Within PBEsol, the (001) face of Pt5 Rh1 Ta6 in Immm, orthorhombic (11.8 Å slab) is found to have a surface energy γ of 2.88 J/m^2.
Within r2SCAN, Bi1 Cd1 Zr1 in P4/nmm, tetragonal is found to have an average volume per atom of 25.2 Å3/atom.
The (10-11) surface of Pd3S2 in R32 (8.7 Å film) was studied in optB88-vdW, where its electronic density of states near the Fermi level (within about 0.2 eV) equals 0.457 states/eV per atom.
Within BLYP, Cl-site Se in a sheet of Al1 Cl6 In1 (1/24 substitution) is found to have a total spin moment m$_{s}$ of the cell of 1 Bohr magnetons and a max. atomic spin moment m$_{s}$ of 0.876 Bohr magnetons.
A neutral Sn-on-Ti antisite in Se8 Sn1 Ti2 Zr1 in C2/m, monoclinic (36-atom simulation cell) was studied in LDA, where its electronic density of states near the Fermi level (within about 0.4 eV) equals 0.309 states/eV per atom.
The (11-20) face of Ni6 Pd1 in R-3m, rhombohedral (6.3 Å slab) was studied in PBEsol, where its electron work function equals 4.69 eV.
Within PBEsol+DMFT, a neutral vacancy on the Ti sublattice in O6 Ti2 V1 in P4$_{2}$/mnm, tetragonal (36-atom simulation cell) is found to have a maximum PM-phase persistent d-shell moment of 0.027 Bohr magnetons and a maximum equal-time d-shell moment of 1.457 Bohr magnetons.
Within mBEEF, a neutral Te vacancy (site 3 of 4) in Cd5ZnS2Te4 in P3m1 (48-atom cell, from the pure elements) (remark: doubtful: it includes the strain energy of another functional's geometry) is found to have a ΔE$_{f}$ of 2.52 eV.
Within HSE06, Rh-site Pd in Al2 Cu2 Hf2 Ni1 Rh1 in P-4m2, tetragonal (1/4 substitution) is found to have an electronic density of states near the Fermi level (within about 0.4 eV) of 0.377 states/eV per atom.
The (11-20) face of Co1 Rh1 in P-3m1, trigonal (7.8 Å slab) was studied in HISS, where its theoretical bandgap equals 0.00 eV.
Within LDA, N-site C in N1 O1 Y2 in R-3m, rhombohedral (1/7 substitution) (remark: doubtful: it includes the strain energy of another functional's geometry) is found to have a ΔE$_{sub}$ of 3.19 eV.
The (100) face of Br2 Cl4 Cs2 Sn1 in I4/mmm, tetragonal (11.3 Å slab) was studied in r2SCAN, where its surface energy γ equals 0.12 J/m^2.
Within HSEsol, a neutral S-on-Te antisite (site 2 of 2) in W2S3Te in P3m1 (36-atom cell) is found to have a theoretical largest E$_{g}$ near the Fermi energy of 0.349 eV and a theoretical energy gap between occupied and unoccupied states of 0.349 eV.
RhPt5 in P4/mmm was studied in rev-vdW-DF2, where its electronic density of states near the Fermi level (within about 0.4 eV) equals 1.516 states/eV per atom.
CsLiPbSe2 in C2/m was studied in LDA, where its theoretical bandgap equals 1.41 eV.
Within r2SCAN+rVV10, an atomically thin sheet of Al1 Cl3 in R-3, rhombohedral (3 monolayers) (remark: doubtful) is found to have a directional harmonic mean hole mass ⟨1/m$_{h}$*⟩⁻¹ of 2.039 mₑ.